Simulation summary

non-crystalline HfO2-Al2O3-GeO2 (molar ratio 68.6:16.3:15.1); r2SCAN with HSE06's shift (remark: a learned potential made the glass); computed optical gap E_opt from Tauc extrapolation 5.56 eV; refractive index at a wavelength of 633 nm 1.938